DFT results

According to r²SCAN, orthorhombic carborundum in No. 24 (under 10 GPa pressure) has a distance from carbon to the furthest atom in its first coordination sphere of 1.600 angstrom and a relative volume variation of -4.728 %.
At the r²SCAN level, Zr3Ti6CN2 in C2/m (+0.8% biaxial strain in the (001) plane) shows a distance from carbon to the furthest atom in its first coordination sphere of 2.350 angstrom and a (001) out-of-plane strain of -0.477 %.